Simulation summary

r²SCAN gives Rh7B3 (P63mc) a bulk modulus B of 258 GPa.
r²SCAN predicts that Ti2O(PO4)2 (C2/m) has a bulk modulus B of 104 GPa.
r2SCAN+D4 predicts that SiTeSe (P21/c) has a bulk modulus B of 13 GPa.
r2SCAN+D4 gives Ge3As2Te6 (R-3m) a bulk modulus B of 39 GPa.
r²SCAN predicts that Ca2BN2F (Pnma) has a bulk modulus B of 84 GPa.
r²SCAN predicts that Tm2Ir9B6 (P6/mmm) has a bulk modulus B of 261 GPa.
r²SCAN predicts that Pr2Pt3Si5 (Ibam) has a bulk modulus B of 147 GPa.
r²SCAN gives PtSnO4 (P2/m) a bulk modulus B of 214 GPa.
r2SCAN+rVV10 gives CdInSbTe (Pmn21) a bulk modulus B of 44 GPa.
r2SCAN+U gives PdV2O6 (P42/mnm) a bulk modulus B of 249 GPa.
r²SCAN gives Sc3Ni4Ge2Si2 (Immm) a bulk modulus B of 145 GPa.
r2SCAN+rVV10 gives Mg4ZnSe5 (Cmc21) a bulk modulus B of 54 GPa.
r2SCAN+rVV10 predicts that AgIn5S8 (F-43m) has a bulk modulus B of 76 GPa.
r²SCAN gives Sr2Ir2In (C2/c) a bulk modulus B of 71 GPa.
r²SCAN gives LiTa3O8 (P21/c) a bulk modulus B of 120 GPa.
r2SCAN+rVV10 gives Ag2HgSnTeSe3 (Cm) a bulk modulus B of 39 GPa.